With r²SCAN+rVV10, we obtain for the reaction Ru(PhEt)(Et-chd) → C16H21Ru* + H* (by C-H scission; Ru(PhEt)(Et-chd) = (1-ethyl-1,4-cyclohexadiene)(ethylbenzene)ruthenium) on bare Cu(111) (1.48 nm² cell) a Bader partial charge on the reacting Cu atom in the transition-state structure of 0.16 e, a Bader partial charge on the reacting C atom in the transition-state structure of -0.08 e and a Bader partial charge on the reacting H atom in the transition-state structure of -0.17 e.